First-principles data

| Crystal | Space group | Case | Functional | Remark | Result |
|---|---|---|---|---|---|
| KCrS2O8 | P-3 | F substituting for O (4-fold site), 1 in 24 | DD-r²SCANH | - | calculated max. energy gap near E$_F$ 4.587 eV; calculated HOMO-LUMO gap 1.009 eV; net spin magnetic moment per cell 10 μ_B; largest on-site spin moment 2.893 μ_B |
| Sc$_5$SiSe$_4$(100) slab | No. 87 | 4.3 Å thick film | optB88-vdW | - | electron work function 3.52 eV |
| Fe$_2$Pt$_2$PdNi | No. 8 | - | HSE12 | - | magnetic moment per atom 1.53 Bohr magnetons per atom |
| ordered In$_{0.625}$Al$_{0.375}$As | No. 160 | $\mathrm{Si_{Al}}$ (site 1 of 3), 1/9 substitution | N12 | doubtful | net spin magnetic moment per cell 0.375 μ_B; largest on-site spin moment 0.052 μ_B |
| MgCu$_2$SiS$_2$Te$_2$ | No. 42 | - | HSE06 hybrid DFT | - | volume per atom 23.0 Å3/atom |
| CuAu3InSb | R3m | - | DFT (PBEsol) | - | heat of formation -0.02 eV/atom |
| pyrite-type PdSe$_2$ | - | $\mathrm{Be_{Pd}}$, 1/16 substitution | r²SCAN+SOC | doubtful: it includes the strain energy of another functional's geometry | substitution energy E$_{sub}$ 0.27 eV |
| Zr$_2$Pd$_9$Zn | No. 123 | $\mathrm{Ti_{Zr}}$, 1/4 substitution | HSE06 hybrid DFT | - | substitution energy E$_{sub}$ 1.00 eV |
| CoPt$_2$Ni(110) slab | No. 123 | 7.5 Å thick film | r2SCAN meta-GGA | - | electron work function 5.14 eV |
| MgCd2Zn2S5 | Imm2 | (100) surface, 7.9 Å film | HISS+SOC | - | electron affinity χ 3.48 eV |
| PtV$_2$Se$_6$ | No. 12 | - | PBEsol+DMFT | - | largest local d moment surviving at long times in the paramagnet 0.848 μ_B; largest instantaneous d-shell magnetic moment 1.995 μ_B; ratio of the quasiparticle effective mass to the band mass 1.852 |
| Mg$_{13}$Mn(100) slab | No. 12 | 12.3 Å thick film | PBEsol+DMFT | not the ground state | largest local d moment surviving at long times in the paramagnet 3.263 μ_B; largest instantaneous d-shell magnetic moment 3.402 μ_B |
| Zr$_3$CoBi(001) slab | No. 11 | 13.9 Å thick film | HSE06 hybrid DFT | - | calculated bandgap 0.00 eV |
| La$_2$Ir$_3$NiP$_4$ | No. 115 | neutral $\mathrm{V_{Ir}}$ (5-fold site), 40-atom simulation cell | OFR2 | - | mean density of states in a window of roughly ±0.4 eV centred on E$_F$ 0.490 states/eV per atom |
| Zn2GaNO2 | Cmc21 | Pb substituting for Ga, 1 in 6 | DD-RSH-CAM | doubtful | net spin magnetic moment per cell 1 μ_B |
| In2Ga2Al3N7 | R3m | - | DFT (PBEsol) | - | calculated max. energy gap near E$_F$ 0.786 eV; calculated HOMO-LUMO gap 0.786 eV |
| Ti$_2$RhN | No. 166 | $\mathrm{C_{N}}$, 1/7 substitution | r²SCAN+SOC | - | mean density of states in a window of roughly ±0.4 eV centred on E$_F$ 0.653 states/eV per atom |
| Hf$_2$Au$_3$(100) slab | No. 129 | 7.0 Å thick film | r2SCAN meta-GGA | - | mean density of states in a window of roughly ±0.2 eV centred on E$_F$ 0.547 states/eV per atom |
| Ru$_2$CoNi$_2$Al$_5$(110) slab | No. 99 | 8.3 Å thick film | OFR2 | - | calculated bandgap 0.00 eV |
| CaRuCuSi$_2$(100) slab | No. 119 | 11.9 Å thick film | r2SCAN meta-GGA | - | electron work function 3.99 eV |
| YAuCuSi2 | I-4m2 | (100) surface, 10.1 Å film | r2SCAN meta-GGA | - | E$_{surf}$ 1.50 J m⁻² |
| WAs$_2$ | No. 12 | $\mathrm{Hf_{W}}$, 1/12 substitution | DFT (PBEsol) | - | substitution energy E$_{sub}$ -1.83 eV |
| KAuSe | Cmcm | Zn substituting for Au, 1 in 8 | r2SCAN meta-GGA | - | unit-cell edge length a 6.522 Å; lattice constant b 8.276 Å; c-axis lattice parameter 6.626 Å; ⟨d⟩ from the doped site to its 2 NNs 2.481 Å; ΔV/V (per-atom volumes) -0.682 % |
| Sc2AlSi2 | P4/mbm | - | AM05 | doubtful: it includes the strain energy of another functional's geometry | heat of formation -0.77 eV/atom |
| InSb2S4F | - | Mg substituting for Sb (5-fold site) in a sheet, 1 in 8 | r2SCAN meta-GGA | - | net spin magnetic moment per cell 1 μ_B; largest on-site spin moment 0.197 μ_B |
| GaAlNSb | Cc | (010) surface, 3.7 Å film | DFT-LDA | - | calculated bandgap 1.56 eV |
| Ti$_5$AlPb$_2$ | No. 140 | - | HSE12s | - | calculated bandgap 0.00 eV |
| ScTaO$_4$ | No. 10 | two-dimensional (2D) nanosheet, number of layers: 1 | MACE-MPA-0+D3(BJ) (machine-learned potential) | - | heat of formation -3.10 eV/atom |
| PtPdNi$_2$(11-20) slab | No. 160 | 6.7 Å thick film | SevenNet-0 (machine-learned potential) | - | E$_{surf}$ 1.86 J m⁻² |
| CrAl4 | I4/m | (101) surface, 12.1 Å film | r2SCAN meta-GGA | - | mean density of states in a window of roughly ±0.2 eV centred on E$_F$ 0.483 states/eV per atom; spin polarization P close to the Fermi level -25.90 %; largest on-site spin moment 3.317 μ_B |
| Zr$_4$RuPd | No. 123 | neutral $\mathrm{V_{Pd}}$, 24 atoms per supercell, pure elements as reference | r²SCAN+SOC | - | ΔE$_f$ 2.29 eV |
| Ca$_2$Zn$_3$ | No. 127 | - | DFT (PBEsol) | - | volume per atom 22.4 Å3/atom |